Calculated properties

## rhombohedral Sb (R-3m), at 1 GPa
GGA-PBEsol results
change in volume: -2.070 %

## IrO₂, two-dimensional crystal, +0.5% equibiaxial in-plane strain
vdW-DF results
work function: 6.8 eV

## monoclinic ordered Ba₀.₅Sr₀.₅Hf₀.₅Zr₀.₅O₃ (P2/m)
r²SCAN results
mean electron effective mass: 0.54 electron masses

## cubic La₂ScBiO₆ (Fm3̄m)
HSEsol results
calculated band gap: 0.8 eV

## monoclinic TaCu (C2/m), uniaxially strained by -1% along [100]
PET-OMat-S (machine-learned potential) results
volume: 15 Å³ per atom

## alpha-quartz SiO₂
non-SCC DFTB (tight binding) results
energy relative to the P21 structure: -6.42 meV/atom

## rhombohedral Mg₂AsBr (R3̄m), -1% isotropic strain within the (101̄0) plane
GGA-PBE results
volume: 23 Å³ per atom

## orthorhombic ordered Mg₀.₅Zn₀.₅Se₀.₅Te₀.₅ (Pmm2)
GGA-PBEsol results
lattice constant a: 4.210 Å
lattice constant b: 4.276 Å
lattice constant c: 6.050 Å
density: 4.517 g/cm³
mean distance to the nearest neighbour: 2.545 Å
shortest distance from Se to its first shell of neighbours: 2.497 Å

## tetragonal Hf₂ZrCN₂ (I4/mmm)
GGA-PBEsol results
formation energy: -1.7 eV per atom

## trigonal ordered InP₀.₅Sb₀.₅ (P3m1)
PET-OMAD-S (machine-learned potential) results
lowest optical phonon at the zone centre (negative if imaginary): 22.93 cm⁻¹

## trigonal In₂AuSb₃ (P3̄m1)
revPBE+D3(BJ) results
volume: 26 Å³ per atom

## hexagonal LaGaPb (P6₃/mmc)
WC results
calculated band gap: 0.0 eV

## cubic NiCu (Pm3̄m)
GGA-PBEsol results
net magnetic moment: 0.1 μB per atom

## B1 GeC
r²SCAN results
density of states within about 0.2 eV of the Fermi level: 0.386 states/eV per atom
mean Fermi velocity: 7.134 10⁵ m/s

## rhombohedral Li₄AgCl₅ (R3̄m), uniaxially strained by +2% along [112̄0]
GGA-PBE results
volume: 18 Å³ per atom

## hexagonal ordered Ta₀.₅Nb₀.₅C (P6̄m2), fixed TaNbN₂ cell
GGA-PBEsol results
density of states within about 0.2 eV of the Fermi level: 0.499 states/eV per atom
mean Fermi velocity: 4.572 10⁵ m/s

## cubic Er₂CoS₄ (Fd3̄m)
GGA-PBE results
formation energy: -1.7 eV per atom

## tetragonal PbTiO₃, +1.6% isotropic strain within the (001) plane
GGA-PBE results
mean electronic relative permittivity: 7.296
long-wavelength refractive index (mean over directions): 2.701
lab value: unstrained PbTiO3 (P4mm): electronic permittivity = 6.25, refractive index = 2.6977 (at 589 nm)

## rhombohedral ordered Al₀.₅In₀.₅GaO₃ (R3), fixed ScInGa₂O₆ cell
PBEsol0 results
calculated band gap: 4.4 eV

## rhombohedral Ru₄Pb₃Si (R3)
GGA-PBE results
formation energy: 0.3 eV per atom

## InAsSTe2, sheet
GGA-PBE results
mean distance to the nearest neighbour: 2.778 Å
height between the outermost atoms: 6.651 Å
lattice constant a: 4.065 Å
mean distance from the As site to its 3 nearest neighbours: 2.602 Å

## cubic SrTiO₃ (Pm3̄m), -1% isotropic strain within the (111) plane
PET-MAD-S 1.6 (machine-learned potential) results
energy relative to the unstrained cell: 2.779 meV/atom
mean in-plane stress, positive in tension: -3.780 GPa

## rhombohedral Cd₃InGaO₆ (R3m)
GGA-PBEsol results
formation energy: -1.2 eV per atom

## orthorhombic HfZr₂GeS₈ (Pmm2)
GGA-PBE results
density: 3.590 g/cm³
mean distance to the nearest neighbour: 2.458 Å
lattice constant a: 3.608 Å
lattice constant b: 4.998 Å
lattice constant c: 17.70 Å
mean distance from the S site to its 2 nearest neighbours: 2.489 Å